## ilmenite-type CuVO3 (R-3)
r2SCAN+U+rVV10 results
shear modulus: 36 GPa
elastic modulus: 102 GPa

## ε-Fe2N-type tungsten semicarbide
the Boltzmann equation for a metal (on r2SCAN's electron-phonon coupling, with PBEsol's spin-orbit correction) results
r2SCAN electron mean free path at 300 K, including any spin-orbit correction: 2.0 nm
resistivity due to phonon scattering at 300 K, calculated with the r2SCAN functional and any correction for spin-orbit interaction: 60.71 μΩ cm
300 K resistivity of 8-nm-wide square nanowires from r2SCAN, corrected for spin-orbit interaction where applicable: 67.8 μΩ cm
Drude relaxation time at 300 K (r2SCAN, with any spin-orbit correction): 4.0 fs
resistivity along the most resistive direction divided by that along the least resistive (r²SCAN, any spin-orbit correction included): 1.11
electrical resistivity due to phonon scattering at 300 K in the direction of highest conductivity (r²SCAN plus any spin-orbit coupling correction): 56.72 μΩ cm

## Ra2ZrS4 (I4/mmm)
r2SCAN+rVV10 results
ρ: 5.52 g/cm3
energy relative to competing phases: -11 meV/atom
cohesive energy per atom: 5.28 eV atom⁻¹

## Zr5N6 (C2/m)
r2SCAN meta-GGA results
300 K resistivity of 8-nm-wide square nanowires from r2SCAN, corrected for spin-orbit interaction where applicable: 55.6 μΩ cm
Drude relaxation time at 300 K (r2SCAN, with any spin-orbit correction): 5.6 fs
ρ_ph(77 K) from Ziman's formula (r2SCAN, with any SOC correction): 3.62 μΩ cm
unscreened plasma frequency (r2SCAN, spin-orbit corrected where applicable): 4.52 eV
relative increase in electron-phonon resistivity with temperature at 300 K in r²SCAN (spin-orbit correction included, if any): 0.442 % per K
resistivity along the most resistive direction divided by that along the least resistive (r²SCAN, any spin-orbit correction included): 1.32

## half-Heusler TiNiSb, gap: HSE06, wavelength: 365, period: 100, width: 30, height: 150
PBEsol, with independent particles results
refractive index n of the film at 365 nm: 3.25
365 nm k value of the film: 2.37

## AgZn2InTe4 (I-42m)
strained cells' levels (r2SCAN, without spin-orbit coupling) results
conduction-band deformation potential: 6.2 eV

## α-magnesium metal, (0001)-oriented surface
r2SCAN meta-GGA results
γ_surf: 0.6 J m⁻²
lab value: Mg (P63/mmc): mean surface energy 0.79 J/m²

## Tl2ZnSnS4 (I-42m)
HSE06 hybrid DFT results
electron complexity factor (HSE06): 1.1
HSE06 electron effective mass along the lightest direction: 0.21 m_0
largest principal electron effective mass (HSE06): 0.56 m_0
minimum vertical separation between the two lowest conduction bands near the CBM (HSE06): 2.13 eV
assured HSE06 conduction-band complexity factor: 1.1
assured electron density-of-states effective mass (HSE06): 0.39 m_0

## Sr3(AsO4)2 (R-3m)
r2SCAN meta-GGA results
ρ: 4.96 g/cm3
energy relative to competing phases: -162 meV/atom
cohesive energy per atom: 5.12 eV atom⁻¹

## hexagonal ErGaO3
r2SCANh results
remark: without LO-TO splitting
top zone-centre optical mode: 738 1/cm

## Pd3Se2 (R32)
G0W0 from r2SCAN results
hot-electron lifetime at 2 eV (G0W0): 5.9 fs
λ_IMFP of electrons at an energy of 2 eV (G0W0): 2.8 nm
λ_IMFP of electrons at an energy of 5 eV (G0W0): 1.7 nm
G0W0 hole lifetime at 2 eV: 6.1 fs
G0W0 hole inelastic mean free path at 2 eV: 0.8 nm

## Ti6ON (P-31c)
r2SCAN meta-GGA results
shear modulus: 102 GPa
elastic modulus: 254 GPa